[r²SCAN+rVV10] bare TiN(100), C atom (bonded to 3 H and Si; one of 3 alike) of intact adsorbed SiMe3(OMe), coverage 0.86 per nm²: minimum bond distance r_min(C–H) = 1.09 Å, maximum C–H bond length = 1.10 Å, C-Si bond distance = 1.86 Å, height above the topmost non-hydrogen atom of the adsorbate-free surface = 2.8 Å